First-principles data

We ran HSE06+BSE on SiHBr3 (P63) and found that its binding energy of the lowest direct exciton is 2.136 eV, its energy of the lowest bright exciton is 4.165 eV and its refractive index at 589 nm with excitons is 1.857.
When PtMnPb2O6 (R-3) is calculated with PBEsol, the density of states within about 0.2 eV of the Fermi level is 0.233 states/eV per atom, the spin polarisation near the Fermi level is 64.31 % and the largest spin moment on one atom is 2.827 μB.
When delafossite CuAlO2 (R-3m) (+1% uniaxial strain along [1-100]) is calculated with HSE06, the lattice constant a is 2.872 Å, the lattice constant c is 16.93 Å, the density is 5.079 g/cm³, the mean distance to the nearest neighbour is 1.875 Å, the shortest distance from O to its first shell of neighbours is 1.864 Å and the longest distance from O to its first shell of neighbours is 1.920 Å. In the lab, unstrained CuAlO2 (delafossite, R-3m) shows a = 2.857, c = 16.939 Å. In the lab, unstrained CuAlO2 (rhombohedral, R-3m) shows a density of 5.104 g/cm³ (X-ray).
When NbInF3 (Pm-3m) is calculated with r2SCAN (remark: doubtful: a missing or small moment may come from starting with too little spin, or none), the density is 5.555 g/cm³, the mean distance to the nearest neighbour is 2.324 Å, the lattice constant a is 4.293 Å and the mean distance from the Nb site to its 6 nearest neighbours is 2.147 Å.